With DFT-r2SCAN, we obtain for an O atom (bonded to 2 Ga; 3.30 Å from the defect) at an O vacancy holding one H (charge -1; as H on metal; the missing O was bonded to 2 In, 1 Ga and 1 Zn; nearest metals In at 1.7 Å, Zn at 2.2 Å, Ga at 2.3 Å, In at 3.1 Å and Ga at 3.4 Å) in amorphous mixed oxide of indium, gallium and zinc in the atomic proportions 2:3:1 (remark: such values missed their lab check; a learned potential made the glass; it may ionize in a larger cell; metals trap two of the electrons, and in HSE06 such forms are almost never as stable as charge +1) a quadrupole coupling C_Q of ¹⁷O of -5.29 MHz and a field-gradient asymmetry η of 0.52.
With LAK on r2SCAN geometries, we obtain for an O atom (bonded to 2 Ga and 1 Zn; 2.78 Å from the defect) at an O vacancy with one H 3.9 Å away (charge -1; as H on metal; the missing O was bonded to 2 Ga and 2 Zn; the metals nearest to the vacant site are Ga at 1.4 Å, Ga at 1.7 Å, Ga at 2.1 Å, Ga at 3.0 Å and Ga at 3.6 Å) in a-GaZnO (Ga:Zn = 5:1) (remark: such values missed their lab check; a learned potential made the glass; metals trap two of the electrons) a quadrupole coupling C_Q of ¹⁷O of 3.70 MHz.